Calculated properties

According to HSE06 with 12% exact exchange, alpha-iron(III) oxide (R3̄c) (share: 12) has a band gap by HSE06 with 12% exact exchange of 1.92 eV. When it is measured, the band gap is 2.1 eV (hematite, n-type).